Computed values

trigonal MnBiSbO6 [P312] by DFT (PBEsol) (remark: doubtful: the cell and its end members may not have kept one structure) => MnSb2O6–MnBi2O6 mixing energy (P-31m endmembers as reference) 36.47 meV per atom